{"formula": "beta-Ga2O3", "sg": "C2/m", "case": "Ca on Ga's site next to Ti on Ga's site, charge 0, on the Ga site with 6 O at 1.94 to 2.07 Å, atom: O with 1 Ti at 1.81 Å, 1 Ga at 1.85 Å and 1 Ca at 2.26 Å, 1.8 Å from the defect", "xc": "r2SCAN ΔSCF", "remark": "such values missed their lab check", "core-level O 1s binding-energy shift (relative to the same site in the perfect crystal) [eV]": 0.06, "core-level O 1s binding-energy shift (relative to the mean over O's sites in the perfect crystal) [eV]": -0.16, "initial-state part of the O 1s shift (relative to the same site in the perfect crystal) [eV]": 0.32, "final-state (screening) part of the O 1s shift (relative to the same site in the perfect crystal) [eV]": -0.26}
{"formula": "amorphous In-Ga mixed oxide with a molar In-to-Ga ratio of 1:2", "case": "O atom (of a hydroxyl; neighbours Ga at 2.00 Å (which has 5 O), In at 2.19 Å (5 O), In at 2.40 Å (6 O); H at 0.986 Å; 0.99 Å from the defect) at interstitial H (charge +1; as a hydroxyl; nearest metals Ga at 2.5 Å, In at 2.6 Å, Ga at 2.6 Å, In at 2.7 Å and In at 2.9 Å)", "xc": "r2SCAN ΔSCF", "remark": "a learned potential made the glass; without the cell's charged background, about 0.2 eV higher per unit of positive charge", "core-level O 1s binding-energy shift (relative to its element's mean in the defect-free film) [eV]": 1.67}
{"formula": "amorphous ZrO2 on amorphous Al2O3", "case": "O atom (bonded to 4 Zr at 2.07 to 2.78 Å; 3.1 Å from the defect's centre; 5.9 Å into the amorphous ZrO2 from the other interface) at an O vacancy (charge +2; 5.7 Å into the amorphous ZrO2 from the interface) in a stack", "xc": "r2SCAN ΔSCF on HSE06 geometries", "remark": "atoms' shifts narrowly missed their lab check; one small model of the interface; includes a wider rearrangement of the stack", "core-level O 1s binding-energy shift (relative to the same atom without the defect) [eV]": 0.74}
{"formula": "α-cristobalite SiO2(101) surface with 4.9 single silanol groups per nm²", "case": "O atom (in C4H10InO3; bonded to 2 O) of the adsorbed product of the step O-InEt2* + O3 → O-InEt(OOOEt)* (earlier: InEt3 binds at O-H and loses Et as C2H6), 0.61 nm⁻² coverage", "xc": "r2SCAN ΔSCF on r2SCAN+rVV10 geometries", "remark": "not checked against measurements; the product may have lower forms", "core-level O 1s binding-energy shift (relative to O bonded to 2 O in gaseous O3) [eV]": -7.00, "initial-state part of the O 1s shift (relative to O bonded to 2 O in gaseous O3) [eV]": -4.75, "final-state (screening) part of the O 1s shift (relative to O bonded to 2 O in gaseous O3) [eV]": -2.25}
{"formula": "bare C54-TiSi2(001)", "case": "O atom (bonded to C, and to Ti of the surface) of intact adsorbed COS, coverage 0.64 per nm²", "xc": "RPBE ΔSCF on r2SCAN+rVV10 geometries", "remark": "not checked against measurements; the thin slab distorts; the surface is metastable, as it has a lower form; partly dissociated, with a bond stretched by over 18%", "core-level O 1s binding-energy shift (relative to O bonded to C in gaseous COS, after adding the adsorbate-free surface's work function) [eV]": -5.77}
{"formula": "amorphous mixed oxide of indium, gallium and zinc in the atomic proportions 1:4:1", "case": "O atom (neighbours Ga at 1.91 Å (which has 4 O), Zn at 2.06 Å (3 O), Ga at 2.08 Å (5 O), In at 2.16 Å (5 O); 2.48 Å from the defect) at interstitial H (charge -1; as H on metal; nearest metals Zn at 1.6 Å, Ga at 1.8 Å, Ga at 2.4 Å, Ga at 2.8 Å and Ga at 2.9 Å)", "xc": "r2SCAN ΔSCF", "remark": "not checked against measurements; a learned potential made the glass; usually not the lowest form at this charge; includes a lasting rearrangement of the glass; without the cell's charged background, about 0.2 eV higher per unit of positive charge", "core-level O 1s binding-energy shift (relative to its element's mean in the defect-free film) [eV]": -0.03}
{"formula": "glassy In2O3", "case": "O atom (of a hydroxyl; neighbours In at 2.23 Å (which has 5 O), In at 2.31 Å (5 O), In at 2.38 Å (5 O); H at 0.980 Å; 0.98 Å from the defect) at interstitial H (charge +1; as a hydroxyl; nearest metals In at 2.6 Å, In at 2.7 Å, In at 2.8 Å, In at 2.9 Å and In at 2.9 Å)", "xc": "HSE06 ΔSCF on r2SCAN geometries", "remark": "a learned potential made the glass; without the cell's charged background, about 0.2 eV higher per unit of positive charge", "core-level O 1s binding-energy shift (relative to its element's mean in the defect-free film) [eV]": 1.59}
{"formula": "hexagonal La2O3", "case": "fluorine substituting for oxygen next to zirconium substituting for lanthanum (FO–ZrLa), charge +2, on the O site with 6 La at 2.73 Å, atom: O with 1 Zr at 2.17 Å, 4 La at 2.70 to 2.88 Å and 2 O at 2.76 to 2.80 Å, 2.2 Å from the defect", "xc": "HSE06 ΔSCF on r2SCAN geometries", "remark": "such values missed their lab check", "core-level O 1s binding-energy shift (relative to the same site in the perfect crystal) [eV]": 0.55, "core-level O 1s binding-energy shift (relative to the mean over O's sites in the perfect crystal) [eV]": 0.28}
{"formula": "Al2O3 on (0001) 4H-SiC", "case": "O atom (bonded to 1 H at 0.96 Å and 2 Al at 1.82 to 1.98 Å; bonded to the added H; 3.2 Å into the amorphous Al2O3 from the interface at the Si face (0001) of 4H-SiC) at interstitial H (charge +1; 4.0 Å into the amorphous Al2O3 from the interface at the Si face (0001) of 4H-SiC) in a stack", "xc": "HSE06 ΔSCF", "remark": "atoms' shifts narrowly missed their lab check; one small model of the interface", "core-level O 1s binding-energy shift (relative to the mean line inside the amorphous Al2O3 without the defect) [eV]": 2.21}
{"formula": "ordered Hf0.5Zr0.5O2", "sg": "Pc, monoclinic", "case": "nitrogen substituting for oxygen next to tungsten substituting for hafnium (NO–WHf), polar orthorhombic phase, Hf and Zr in alternate (001) planes, charge +3, on the O site with 2 Hf at 2.04 to 2.13 Å and 1 Zr at 2.17 Å, atom: O with 1 N at 1.47 Å, 1 Hf at 2.20 Å, 1 W at 2.22 Å and 1 Zr at 2.41 Å, 1.5 Å from the defect", "xc": "PBEsol ΔSCF on r2SCAN geometries", "remark": "such values missed their lab check", "core-level O 1s binding-energy shift (relative to the same site in the perfect crystal) [eV]": 2.98, "core-level O 1s binding-energy shift (relative to the mean over O's sites in the perfect crystal) [eV]": 2.75}
{"formula": "amorphous In-Ga mixed oxide with a molar In-to-Ga ratio of 2:1", "case": "O atom (of a hydroxyl; neighbours Ga at 1.96 Å (which has 5 O), Ga at 2.28 Å (5 O), In at 2.28 Å (6 O); H at 0.990 Å; 0.99 Å from the defect) at interstitial H (charge +1; as a hydroxyl; nearest metals Ga at 2.4 Å, In at 2.6 Å, Ga at 2.7 Å, In at 2.7 Å and Ga at 2.8 Å)", "xc": "HSE06 ΔSCF on r2SCAN geometries", "remark": "a learned potential made the glass; without the cell's charged background, about 0.2 eV higher per unit of positive charge", "core-level O 1s binding-energy shift (relative to its element's mean in the defect-free film) [eV]": 1.95}
{"formula": "amorphous HfO2 between Ti3AlC(001) electrodes", "case": "O atom (bonded to 3 Hf at 2.03 to 2.29 Å; 3.3 Å from the defect's centre; 4.4 Å into the amorphous HfO2 from the electrode's outer plane) at interstitial O (1.8 Å into the amorphous HfO2 from the electrode's outer plane) in a stack", "xc": "r2SCAN ΔSCF", "remark": "atoms' shifts narrowly missed their lab check; one small model of the interface; the stack's own moments are left out; the shift's zero is unsure by a few tenths of an eV", "core-level O 1s binding-energy shift (relative to the mean line 3 to 5.5 Å from the metal in the amorphous HfO2 without the defect) [eV]": 0.24}
{"formula": "SiO2 on (1-100) 4H-SiC", "case": "O atom (bonded to 2 Si at 1.63 to 1.65 Å with an angle of 124°; 3.1 Å from the defect's centre; 0.3 Å into the amorphous SiO2 from the interface) at interstitial H (charge -1; 1.2 Å into the amorphous SiO2 from the interface) in a stack", "xc": "PBEsol ΔSCF on HSE06 geometries", "remark": "atoms' shifts narrowly missed their lab check; one small model of the interface; its carriers may lie in a trap of the stack's own; atoms move off their sites; the H stays a proton, with its electrons on the stack's own atoms", "core-level O 1s binding-energy shift (relative to the same atom without the defect) [eV]": -0.33, "initial-state part of the O 1s shift (relative to the same atom without the defect) [eV]": -0.32, "final-state (screening) part of the O 1s shift (relative to the same atom without the defect) [eV]": -0.01}
{"formula": "bare Co(0001)", "case": "O atom (bonded to 2 O) of intact adsorbed O3, coverage 1.19 per nm²", "xc": "PBEsol ΔSCF on r2SCAN+rVV10 geometries", "remark": "not checked against measurements; at best metastable, as a reacted form is lower", "core-level O 1s binding-energy shift (relative to O bonded to 2 O in gaseous O3, after adding the adsorbate-free surface's work function) [eV]": -9.34}
{"formula": "tetragonal GeO2", "case": "gallium substituting for germanium next to interstitial hydrogen (Ga(Ge)–H(i)), charge 0, atom: O with 1 H at 0.99 Å, 2 Ge at 1.98 to 2.01 Å and 1 Ga at 2.06 Å, 1.0 Å from the defect", "xc": "HSE06 ΔSCF on r2SCAN geometries", "remark": "such values missed their lab check", "core-level O 1s binding-energy shift (relative to the perfect crystal) [eV]": 1.68}
{"formula": "amorphous HfO2 with 6.7 OH groups/nm²", "case": "O atom (bonded to H and Si, and to Hf of the surface; donating an H bond to O) of intact adsorbed SiMe3(OH), 0.84 nm⁻² coverage", "xc": "HSE06 ΔSCF on r2SCAN+rVV10 geometries", "remark": "not checked against measurements; one small patch, and a learned potential made the glass", "core-level O 1s binding-energy shift (relative to O bonded to H and Si in gaseous SiMe3(OH)) [eV]": -1.22}
{"formula": "amorphous mixed oxide of indium, gallium and zinc in the atomic proportions 2:1:3", "case": "O atom (of a hydroxyl; neighbours Zn at 2.06 Å (which has 4 O), In at 2.08 Å (5 O), Zn at 2.26 Å (5 O); H at 1.039 Å; 1.04 Å from the defect) at an O vacancy holding two H (charge +2; as one H on metal and a hydroxyl; the missing O was bonded to 3 In and 1 Zn; nearest metals In at 2.0 Å, Zn at 2.3 Å, In at 2.4 Å, In at 2.8 Å and Zn at 2.8 Å)", "xc": "HSE06 ΔSCF on r2SCAN geometries", "remark": "a learned potential made the glass; without the cell's charged background, about 0.2 eV higher per unit of positive charge", "core-level O 1s binding-energy shift (relative to its element's mean in the defect-free film) [eV]": 1.11}
{"formula": "(0001)-oriented α-Al2O3 with its surface hydroxylated to 15.3 bridging OH per nm²", "case": "O atom (in C4H10AlO4; bonded to 2 O) of the adsorbed product of the step O-AlMe(OiPr)* + O3 → O-AlMe(OCMe2-OOOH)* (earlier: AlMe2(OiPr) monomer binds at O-H and loses Me as CH4), 0.73 nm⁻² coverage", "xc": "r2SCAN ΔSCF on r2SCAN+rVV10 geometries", "remark": "not checked against measurements; the product may have lower forms; less sure, as electrons probably drifted into a level that the hole pulls down", "core-level O 1s binding-energy shift (relative to O bonded to 2 O in gaseous O3) [eV]": -8.38, "final-state (screening) part of the O 1s shift (relative to O bonded to 2 O in gaseous O3) [eV]": -2.21}
{"formula": "amorphous Ga-Zn mixed oxide with a molar Ga-to-Zn ratio of 1:2", "case": "O atom (of a hydroxyl; neighbours Ga at 1.89 Å (which has 4 O), Zn at 2.03 Å (4 O); H at 0.999 Å; 1.0 Å from the defect) at interstitial H (charge +1; as a hydroxyl; nearest metals Ga at 2.4 Å, Zn at 2.4 Å, Zn at 2.5 Å, Zn at 2.9 Å and Zn at 3.0 Å)", "xc": "LAK ΔSCF on r2SCAN geometries", "remark": "a learned potential made the glass; includes a lasting rearrangement of the glass; without the cell's charged background, about 0.2 eV higher per unit of positive charge", "core-level O 1s binding-energy shift (relative to its element's mean in the defect-free film) [eV]": 1.36}
{"formula": "a-InGaZnO4 model prepared by cooling at 3 K/ps", "case": "O atom (of a hydroxyl; neighbours Zn at 1.90 Å (which has 4 O), Zn at 1.95 Å (4 O), Zn at 2.03 Å (5 O); H at 1.032 Å; 1.03 Å from the defect) at interstitial H (charge +1; as a hydroxyl; nearest metals Zn at 2.3 Å, Zn at 2.4 Å, Zn at 2.5 Å, Ga at 2.6 Å and In at 2.9 Å)", "xc": "r2SCAN ΔSCF", "remark": "a learned potential made the glass; includes a lasting rearrangement of the glass; without the cell's charged background, about 0.2 eV higher per unit of positive charge", "core-level O 1s binding-energy shift (relative to its element's mean in the defect-free film) [eV]": 1.09}
{"formula": "SiO2 on Si(110)", "case": "O atom (bonded to 2 Si at 1.61 to 1.63 Å with an angle of 150°; 2.5 Å from the defect's centre; 0.2 Å into the amorphous SiO2 from the interface) at interstitial H (charge +1; 1.3 Å into the Si from the interface) in a stack", "xc": "HSE06 ΔSCF", "remark": "atoms' shifts narrowly missed their lab check; one small model of the interface", "core-level O 1s binding-energy shift (relative to the same atom without the defect) [eV]": 1.02}
{"formula": "amorphous In-Ga-Zn oxide (In:Ga:Zn = 10:1:1)", "case": "O atom (neighbours Zn at 1.93 Å (which has 3 O), In at 2.03 Å (5 O), In at 2.11 Å (5 O); 3.52 Å from the defect) at an O vacancy holding one H (charge +1; as H on metal; the missing O was bonded to 3 In and 1 Zn; nearest metals In at 2.2 Å, In at 2.3 Å, Zn at 2.7 Å, In at 2.7 Å and Zn at 3.6 Å)", "xc": "HSE06 ΔSCF on r2SCAN geometries", "remark": "not checked against measurements; a learned potential made the glass; without the cell's charged background, about 0.2 eV higher per unit of positive charge", "core-level O 1s binding-energy shift (relative to its element's mean in the defect-free film) [eV]": 0.28}
{"formula": "cubic Y2O3", "sg": "Ia-3, cubic", "case": "aluminum substituting for yttrium next to aluminum substituting for yttrium (AlY–AlY), charge 0, on the Y site with 6 O at 2.25 to 2.33 Å and the Y site with 6 O at 2.28 Å, atom: O with 1 Al at 1.86 Å and 2 Y at 2.21 to 2.26 Å, 1.9 Å from the defect", "xc": "r2SCAN ΔSCF", "remark": "such values missed their lab check", "core-level O 1s binding-energy shift (relative to the perfect crystal) [eV]": -0.45, "initial-state part of the O 1s shift (relative to the perfect crystal) [eV]": -0.57, "final-state (screening) part of the O 1s shift (relative to the perfect crystal) [eV]": 0.12}
{"formula": "amorphous In-Ga oxide (In:Ga = 1:1)", "case": "O atom (neighbours In at 2.08 Å (which has 5 O), In at 2.10 Å (6 O), In at 2.13 Å (5 O); 2.38 Å from the defect) at an O vacancy (charge +2; the missing O was bonded to 3 In and 1 Ga; nearest metals In at 2.1 Å, Ga at 2.2 Å, In at 2.3 Å, In at 2.6 Å and Ga at 3.4 Å)", "xc": "LAK ΔSCF on r2SCAN geometries", "remark": "not checked against measurements; a learned potential made the glass; without the cell's charged background, about 0.2 eV higher per unit of positive charge", "core-level O 1s binding-energy shift (relative to its element's mean in the defect-free film) [eV]": -0.10}